{"compound": "α-Al2O3", "system": "H in an interstitial position adjacent to Ga on the Al site, total magnetic moment 0 μB for q = +1 and 1 μB for q = 0, metastable configuration at q = +1", "method": "DFT-HSE06", "remark": "one charge is never the lowest (negative U); one vibration describes it poorly; from an extrapolated curve; such values missed their lab check", "HR factor, q = 0, starting at the q = +1 geometry": 57}
{"compound": "low quartz (SiO2)", "system": "Zr on the Si site adjacent to Al on the Si site, total magnetic moment 2 μB for q = +1 and 1 μB for q = 0, metastable configuration at q = 0", "method": "DD-r2SCAN", "remark": "it has rearranged away from the named sites; the same atoms are lower as another defect; one vibration describes it poorly; such values missed their lab check", "HR factor, q = +1, starting at the q = 0 geometry": 47, "effective phonon energy ħΩ in charge state +1, along the +1/0 configuration coordinate [meV]": 32, "HR factor, q = 0, starting at the q = +1 geometry": 73, "effective phonon energy ħΩ in charge state 0, along the +1/0 configuration coordinate [meV]": 34}